DFT results

- CaMgSn [#62]: r2SCAN reflectance (450 nm) 57 %, reflectance (550 nm) 59 %, reflectance (633 nm) 54 %, reflectance (650 nm) 54 %